First-principles data

formula  case  method  remark  result
an O vacancy near the interface of amorphous HfO2 on amorphous InGaZnO4  4.0 Å into the amorphous InGaZnO4 from interface 1, at a site bonded to 3 Ga  DFT-HSE06  one site in one model  net spin moment of the cell at charge 0 0.00 μ_B; shortest Ga-Ga distance across the vacancy in charge state 0 2.53 Å
substitutional Mg on the W site in freestanding 2H-WSe2 monolayer  -  DFT-HSE06  such sites, shapes and spins missed their lab check  spin magnetic moment per supercell, charge state +1 1 μ_B; minimum Mg–Se distance for defect charge +1 2.62 Å; QB(Mg) at q = +1 1.66 e; minimum Mg–Se distance for defect charge 0 2.60 Å; QB(Mg) at q = 0 1.66 e; minimum Mg–Se distance for defect charge -1 2.62 Å
Cr on Mo's site in free-standing monolayer 2H-MoSe2  -  DFT-HSE06  may be a broken-symmetry spin state; such sites, shapes and spins missed their lab check  spin magnetic moment per supercell, charge state +1 1 μ_B; spin magnetic moment per supercell, charge state 0 0.0 μ_B; spin magnetic moment per supercell, charge state -1 1 μ_B; spin magnetic moment per supercell, charge state -2 2 μ_B
O vacancy with added 2 H near the interface of amorphous SiO2 on amorphous InGaZnO4 (model 2)  within non-crystalline InGaZnO4, 0.5 Å from interface no. 1  DFT-HSE06  one site in one model  net spin moment of the cell at charge 0 0.00 μ_B
interstitial H in the Si4O5N2/Si(001) interface region  z = 0.5 Å into a-Si4O5N2 (z = 0 at interface 1), nearest bonded atoms 1 Si at q = +1 and 1 Si at q = -1  DFT-HSE06  one site in one model; the H stays a proton, with its electrons on the stack's own atoms  net spin moment of the cell at charge 0 1 μ_B; shortest interatomic distance from the H atom to a bonded neighbour, N, charge state 0 1.015 Å; IAO-based partial atomic charge on H at total charge 0 0.31 e; largest atomic Hirshfeld spin population, on Si, charge state 0 0.50 μ_B
vanadium on W's site beside a vacancy of S in free-standing monolayer 2H-WS2  -  DFT-HSE06  such sites, shapes and spins missed their lab check  spin magnetic moment per supercell, charge state -1 0.0 μ_B; minimum V–S distance for defect charge -1 2.30 Å; QB(V) at q = -1 1.37 e; spin magnetic moment per supercell, charge state -2 1 μ_B; minimum V–S distance for defect charge -2 2.33 Å; QB(V) at q = -2 1.37 e
Pd on Mo's site in free-standing monolayer 2H-MoS2  -  DFT-HSE06  such sites, shapes and spins missed their lab check  spin magnetic moment per supercell, charge state +2 0.0 μ_B; minimum Pd–S distance for defect charge +2 2.32 Å; QB(Pd) at q = +2 0.28 e; spin magnetic moment per supercell, charge state +1 1 μ_B; minimum Pd–S distance for defect charge +1 2.31 Å; QB(Pd) at q = +1 0.30 e
Si dangling bond (backed by three N) with added O near the interface of SiO2 on Si3N4  within non-crystalline Si3N4, 2.0 Å from interface no. 1  DFT-HSE06  one site in one model; the defect moves or rebonds away from this site  net spin moment of the cell at charge -1 0.00 μ_B; shortest interatomic distance from the O atom to a bonded neighbour, H, charge state -1 0.998 Å; IAO-based partial atomic charge on O at total charge -1 -0.86 e
near-interface O vacancy with H incorporated in an amorphous Al2O3/bixbyite In2O3(001) stack  7.3 Å inside the bixbyite In2O3 layer, measured from interface 1  DFT-HSE06  one site in one model; the passivant doesn't stay bonded at the defect  net spin moment of the cell at charge +2 1 μ_B; shortest interatomic distance from the H atom to a bonded neighbour, O, charge state +2 0.987 Å; IAO-based partial atomic charge on H at total charge +2 0.37 e; largest atomic Hirshfeld spin population, on In, charge state +2 0.28 μ_B
SiO2 on (001)-oriented Si  Si dangling bond (backed by three Si, a centre of the Pb family) near the interface, depth in Si = 1.0 Å, relative to interface 1  DFT-HSE06  one site in one model  net spin moment of the cell at charge 0 1 μ_B; shortest bond distance from the Si atom, to a neighboring Si, charge state 0 2.312 Å; IAO-based partial atomic charge on Si at total charge 0 -0.12 e; largest atomic Hirshfeld spin population, on Si, charge state 0 0.62 μ_B
V_N near the SiO2/GaN(1-100) interface  4.4 Å into the GaN from interface 2, site bonded to 4 Ga  DFT-HSE06  one site in one model  net spin moment of the cell at charge +3 0.00 μ_B; shortest Ga-Ga distance across the vacancy in charge state +3 3.86 Å
hafnium on the zinc site with added hydrogen near the interface of a-Al2O3 on a-InGaZn4O7  within non-crystalline InGaZn4O7, 2.3 Å from interface no. 1  DFT-HSE06  one site in one model  net spin moment of the cell at charge +3 0.00 μ_B
nitrogen vacancy (V_N) close to the interface between amorphous Al2O3 and amorphous Si3N4  z = 0.2 Å into a-Si3N4 (z = 0 at interface 2), bonding neighbors: 2 Al, 2 Si  DFT-HSE06  one site in one model; the defect moves or rebonds away from this site  net spin moment of the cell at charge +3 0.00 μ_B; shortest distance between neighbouring atoms across the vacancy, Si-Al, charge state +3 2.62 Å
one Br atom on free-standing graphene with a single C vacancy  where it lands  HSE06-D3(BJ) on r²SCAN+rVV10 geometries  -  total magnetic moment 1 μ_B
Co on Pt's site in free-standing monolayer 1T-PtSe2  -  DFT-HSE06  may be a broken-symmetry spin state; such sites, shapes and spins missed their lab check  spin magnetic moment per supercell, charge state 0 1 μ_B
Re substituting for Mo adjacent to V_Te in free-standing monolayer 2H-MoTe2  -  DFT-HSE06  such sites, shapes and spins missed their lab check  spin magnetic moment per supercell, charge state +1 0.0 μ_B; minimum Re–Te distance for defect charge +1 2.64 Å; QB(Re) at q = +1 0.00 e; minimum Re–Te distance for defect charge 0 2.63 Å; QB(Re) at q = 0 0.06 e; minimum Re–Te distance for defect charge -1 2.65 Å
vacant C site near the SiO2/4H-SiC interface, SiO2 on both polar faces  in 4H-SiC at a depth of 6.4 Å from its Si-face (0001) interface with SiO2 (no. 1), 4 Si in the site's first shell  DFT-HSE06  one site in one model  net spin moment of the cell at charge +2 0.00 μ_B; shortest Si-Si distance across the vacancy in charge state +2 3.22 Å
Co atom occupying the N lattice site of a freestanding h-BN single layer  -  DFT-HSE06  such sites, shapes and spins missed their lab check  spin magnetic moment per supercell, charge state -1 1 μ_B; minimum Co–B distance for defect charge -1 1.84 Å; QB(Co) at q = -1 -0.70 e
an O vacancy with added NH near the interface of amorphous HfO2 on amorphous InGa3Zn2O8  0.2 Å into the amorphous HfO2 from interface 1  DFT-HSE06  one site in one model; the passivant doesn't stay bonded at the defect  net spin moment of the cell at charge +4 2 μ_B; largest atomic Hirshfeld spin population, on N, charge state +4 1.04 μ_B
indium-vacancy–hydrogen complex near the interface of an amorphous Al2O3 film on amorphous In3GaZn2O8  within non-crystalline In3GaZn2O8, 2.3 Å from interface no. 1  DFT-HSE06  one site in one model; the defect moves or rebonds away from this site  net spin moment of the cell at charge +2 0.00 μ_B; shortest interatomic distance from the H atom to a bonded neighbour, O, charge state +2 0.972 Å; IAO-based partial atomic charge on H at total charge +2 0.39 e
B on Si's site with added H near the interface of HfO2/SiO2 on Si0.75Ge0.25(001) strained to Si  3.1 Å into the Si0.75Ge0.25 from interface 1, its upper (001) face against SiO2  DFT-HSE06  one site in one model  net spin moment of the cell at charge -1 1 μ_B; largest atomic Hirshfeld spin population, on Si, charge state -1 0.33 μ_B
Sb_Sn in free-standing monolayer SnO  -  DFT-HSE06  such sites, shapes and spins missed their lab check  spin magnetic moment per supercell, charge state +1 0.0 μ_B; minimum Sb–O distance for defect charge +1 2.01 Å; QB(Sb) at q = +1 1.91 e; spin magnetic moment per supercell, charge state 0 1 μ_B; minimum Sb–O distance for defect charge 0 2.04 Å; QB(Sb) at q = 0 1.32 e
oxygen-vacancy–hydrogen complex near the interface of an amorphous HfO2 film on amorphous SiO2  within non-crystalline HfO2, 1.2 Å from interface no. 1  DFT-HSE06  one site in one model  net spin moment of the cell at charge +1 0.00 μ_B; shortest interatomic distance from the H atom to a bonded neighbour, Hf, charge state +1 2.021 Å; IAO-based partial atomic charge on H at total charge +1 -0.33 e
Ga dangling bond (backed by three As) with Si in place of the Ga near the interface of Al2O3 on In0.5Ga0.5As(110)  In0.5Ga0.5As side of interface 2, the lower (110) face of In0.5Ga0.5As against Al2O3, 0.8 Å in  DFT-HSE06  one site in one model  net spin moment of the cell at charge +2 0.00 μ_B; shortest interatomic distance from the Si atom to a bonded neighbour, As, charge state +2 2.311 Å; IAO-based partial atomic charge on Si at total charge +2 0.42 e